Formula, Symmetry, Functional, Result
Ni3Bi2, P-3m1, r²SCAN+rVV10, Ni 3d electron count per atom (filled states) 8.9; normalized first moment of the occupied Ni 3d projected density of states about E_F -1.85 eV; Bi 6s electron count per atom (filled states) 1.9; normalized first moment of the occupied Bi 6s projected density of states about E_F -11.09 eV; Bi 6p electron count per atom (filled states) 3.3; normalized first moment of the occupied Bi 6p projected density of states about E_F -3.28 eV
K3LaF7, Cm, r2SCAN meta-GGA, K 3p electron count per atom (filled states) 6.0; normalized first moment of the occupied K 3p projected density of states about E_F -9.71 eV; La 5d electron count per atom (filled states) 0.9; normalized first moment of the occupied La 5d projected density of states about E_F -1.94 eV; La 4f electron count per atom (filled states) 0.2; normalized first moment of the occupied La 4f projected density of states about E_F -1.27 eV
orthorhombic MgZr3PdPt2In2, "Amm2, #38", r2SCAN meta-GGA, Zr 4d electron count per atom (filled states) 3.0; normalized first moment of the occupied Zr 4d projected density of states about E_F -2.37 eV; Pd 4d electron count per atom (filled states) 9.3; normalized first moment of the occupied Pd 4d projected density of states about E_F -3.64 eV; Pt 5d electron count per atom (filled states) 8.9; normalized first moment of the occupied Pt 5d projected density of states about E_F -3.94 eV
AgNiP4O12, C2/c, r²SCAN+U, O 2p electron count per atom (filled states) 5.0; occupied O 2p band center relative to the valence band maximum -3.49 eV
CH3N4NaO2, P21/c, r²SCAN+rVV10, C 2p electron count per atom (filled states) 1.9; occupied C 2p band center relative to the valence band maximum -6.57 eV; O 2p electron count per atom (filled states) 4.9; occupied O 2p band center relative to the valence band maximum -3.66 eV; N 2p electron count per atom (filled states) 3.4; occupied N 2p band center relative to the valence band maximum -4.92 eV
orthorhombic CsEuZnO3, "Cmcm, #63", r2SCAN meta-GGA, Cs 5p electron count per atom (filled states) 5.9; occupied Cs 5p band center relative to the valence band maximum -8.29 eV; Eu 5d electron count per atom (filled states) 1.3; occupied Eu 5d band center relative to the valence band maximum -3.23 eV; Eu 4f electron count per atom (filled states) 6.3; occupied Eu 4f band center relative to the valence band maximum -1.06 eV
rhombohedral TaNSe, "R-3m, #166", r²SCAN+rVV10, Ta 5d electron count per atom (filled states) 2.9; occupied Ta 5d band center relative to the valence band maximum -4.68 eV; N 2p electron count per atom (filled states) 4.1; occupied N 2p band center relative to the valence band maximum -5.22 eV; Se 4p electron count per atom (filled states) 4.3; occupied Se 4p band center relative to the valence band maximum -2.91 eV
rhombohedral LaAu3Al7, "R-3c, #167", r2SCAN meta-GGA, Al 3p electron count per atom (filled states) 2.2; normalized first moment of the occupied Al 3p projected density of states about E_F -3.68 eV
tetragonal ScPtAl5, "P4/mmm, #123", r2SCAN meta-GGA, Sc 3d electron count per atom (filled states) 2.2; normalized first moment of the occupied Sc 3d projected density of states about E_F -2.36 eV; Pt 5d electron count per atom (filled states) 9.0; normalized first moment of the occupied Pt 5d projected density of states about E_F -5.28 eV; Al 3p electron count per atom (filled states) 2.2; normalized first moment of the occupied Al 3p projected density of states about E_F -4.06 eV
C2H8N2O3, Pna21, r²SCAN+rVV10, N 2p electron count per atom (filled states) 2.7; occupied N 2p band center relative to the valence band maximum -7.14 eV
orthorhombic K2PdBi2, "Cmcm, #63", r²SCAN+rVV10, K 3p electron count per atom (filled states) 6.0; occupied K 3p band center relative to the valence band maximum -14.70 eV; Pd 4d electron count per atom (filled states) 9.4; occupied Pd 4d band center relative to the valence band maximum -2.15 eV; Bi 6s electron count per atom (filled states) 1.8; occupied Bi 6s band center relative to the valence band maximum -10.32 eV
orthorhombic InAlS3, "Cmc21, #36", r²SCAN+rVV10, In 5s electron count per atom (filled states) 0.9; occupied In 5s band center relative to the valence band maximum -6.08 eV; In 5p electron count per atom (filled states) 1.5; Al 3p electron count per atom (filled states) 1.7; S 3p electron count per atom (filled states) 4.6; occupied S 3p band center relative to the valence band maximum -2.41 eV